Computed values

According to hybrid DFT (HSE06), diffusion of the O vacancy along the (001) twin boundary in monoclinic HfO2 (charge state +2) (remark: not checked against measurements; no finite-size charge correction) has a migration barrier (along [100]) of 1.32 eV, a migration barrier (along [010]) of 1.28 eV and a migration barrier in the easiest direction minus the bulk's of 0.44 eV.

At the RPBE level, the Si adatom on the Si termination of C49-TiSi$_{2}$(021) (ideal bulk termination) (remark: the same calculation in r2SCAN missed its lab check on pure metals' adatoms; another, rearranged cut of this plane is lower; this ideal face wouldn't be stable in equilibrium) shows a migration barrier (along [100]) of 0.38 eV and a migration barrier counted from the lowest metastable state on its path (along [100]) of 0.08 eV.